Computed values

Within transition-state theory on r2SCAN+rVV10 with PBEsol's prefactor, a manganese adatom on rhodium (110) (remark: this method missed its lab check on barriers; the slab's magnetism may be an artefact) is found to have a hopping rate per path in the second easiest direction at 25 °C of 2.9e-09 s⁻¹, a hopping rate per path in the second easiest direction at 100 °C of 4.9e-05 s⁻¹, a hopping rate per path in the second easiest direction at 250 °C of 3.2 s⁻¹ and a hopping rate per path in the second easiest direction at 400 °C of 1500 s⁻¹.